Calculated properties

1. MgHg2Zn2Se5 (magnesium mercury zinc selenide) (space group C2221): GGA-PBEsol (remark: doubtful: the gap is so narrow that the bands may be inverted) hole conductivity effective mass (directional harmonic mean) 0.103 m₀
2. MoRu2Ni (space group P4/mmm): GGA-PBEsol near-Fermi-level density of states (DOS, window half-width ≈ 0.2 eV) 0.685 states/eV per atom, mean Fermi velocity ⟨vF⟩ 4.437 10⁵ m/s